| compound | symmetry | case | theory | remark | result | observed |
|---|---|---|---|---|---|---|
| WO3 | P6_3/mcm, #193 | S dopant on an O site (next to 1 W), 1 in 18 | r²SCAN+rVV10 | - | theoretical largest eigenvalue gap in the neighborhood of the Fermi level 1.349 eV; theoretical highest occupied to lowest unoccupied eigenvalue gap 1.349 eV | WO3 (P21/c): band gap 2.8 eV (n-type) |
| TaNb5W4Mo2 | I4mm, #107 | - | MACE-MPA-0 (machine-learned potential) | - | transverse sound velocity vt of the polycrystalline aggregate 2.524 km/s; Debye temperature ΘD from the average sound velocity 329.1 K | - |
| Au3Cu2 | I4/mmm, #139 | - | MACE-MPA-0 (machine-learned potential) | - | C44 47.60 GPa; Poisson's ratio νH in the Hill approximation 0.398; speed of sound (longitudinal, polycrystalline) 3.348 km/s; transverse sound velocity vt of the polycrystalline aggregate 1.378 km/s; Debye temperature ΘD from the average sound velocity 185.3 K | - |
| Sc2Ag2C | - | (11-20) film, about 10 Å thick (on the ordered crystal's own axes), with Mg for the outermost Sc | DFT-PBEsol | - | theoretical VBM–CBM gap 0.00 eV | - |
| (100) ZrPd2Cu surface | Pmmn, #59 | 4.6 Å film | DFT-r2SCAN | - | E_vac − EF 4.52 eV | - |
| CuGa2AsTe2 | - | (100) film, about 10 Å thick (on the ordered crystal's own axes), with Sb for the outermost As | HISS | - | theoretical VBM–CBM gap 0.60 eV | - |
| MgRuRhSi | F-43m, #216 | - | HISS | - | density of states N(E) averaged over approximately EF ± 0.4 eV 0.198 states/eV per atom | - |
| Tl4PbTe3 | I4/mcm, #140 | Sb dopant on a Te site (10-fold site), 16.7% Sb | DFT-HSE06 | doubtful | total magnetic moment per cell 0.500 Bohr magnetons; largest on-site spin moment 0.206 Bohr magnetons | - |
| rhombohedral BiFeO3 | - | Li dopant on a Fe site, 1 in 8 | r²SCAN+rVV10 | - | total magnetic moment per cell 3 Bohr magnetons; largest on-site spin moment 3.870 Bohr magnetons | - |
| Nb2WTiC4 | R3m, #160 | neutral antisite Ti on the W sublattice, 32-atom cell, from the pure elements | MACE-MPA-0 (machine-learned potential) | - | formation energy -2.52 eV | - |
| InTe | Fm-3m, #225 | Ca dopant on an In site, 1 in 16 | DFT-PBEsol | - | substitutional energy -2.21 eV | - |
| Pb4Se3Te | P4/mmm, #123 | P dopant on a Te site, 1 in 4 | MS1 | doubtful: it includes the strain energy of another functional's geometry | substitutional energy 1.37 eV | - |